Formula  Symmetry  Case  Theory  Remark  Result
NdCoC2(1 0 0) slab  Amm2  -  RPBE  -  barrier to splitting gaseous N2 in RPBE 2.40 eV; barrier to splitting adsorbed N2 in RPBE 2.91 eV; transition-state energy for splitting N2 in RPBE 2.40 eV; adsorption energy of whole N2 in RPBE -0.50 eV; energy of N2's fragments side by side in RPBE 2.14 eV
Th2Ir2Pb(2 0 1) slab  P4/mbm  -  RPBE  on (201), nearest to Ir and Th  barrier to splitting gaseous N2 in RPBE 1.55 eV; barrier to splitting adsorbed N2 in RPBE 1.65 eV; transition-state energy for splitting N2 in RPBE 1.55 eV; energy of N2's fragments side by side in RPBE 0.12 eV
Heusler Co2FeGe  Fm-3m  (210) surface  RPBE  -  barrier to splitting gaseous N2 in RPBE 1.34 eV; barrier to splitting adsorbed N2 in RPBE 1.82 eV; transition-state energy for splitting N2 in RPBE 1.34 eV; adsorption energy of whole N2 in RPBE -0.47 eV; energy of N2's fragments side by side in RPBE 0.63 eV
YNi4Cu(10-10) slab  P-6m2  -  RPBE  on the YNi side of (10−10), nearest to Ni  barrier to splitting gaseous N2 in RPBE 0.49 eV; barrier to splitting adsorbed N2 in RPBE 1.48 eV; transition-state energy for splitting N2 in RPBE 0.49 eV; energy of N2's fragments side by side in RPBE -0.67 eV
Th2Ru2Pb(0 1 0) slab  Cmmm  -  RPBE  on the Th side of (010), nearest to Ru  barrier to splitting gaseous N2 in RPBE 1.08 eV; transition-state energy for splitting N2 in RPBE 1.08 eV; energy of N2's fragments side by side in RPBE -0.55 eV
LaPdAl2  Cmcm  (010) surface  RPBE  on (010), with the saddle 0.59 eV below the gas  barrier to splitting gaseous N2 in RPBE 0.00 eV
LaCo2GeSi(0 0 1) slab  I4mm  -  RPBE  -  barrier to splitting gaseous N2 in RPBE 0.61 eV; barrier to splitting adsorbed N2 in RPBE 1.03 eV; transition-state energy for splitting N2 in RPBE 0.61 eV; adsorption energy of whole N2 in RPBE -0.42 eV; energy of N2's fragments side by side in RPBE -2.38 eV
SmRu2B2(1 1 1) slab  Fddd  -  RPBE  -  barrier to splitting gaseous N2 in RPBE 0.64 eV; barrier to splitting adsorbed N2 in RPBE 1.53 eV; transition-state energy for splitting N2 in RPBE 0.64 eV; adsorption energy of whole N2 in RPBE -0.89 eV; energy of N2's fragments side by side in RPBE -0.41 eV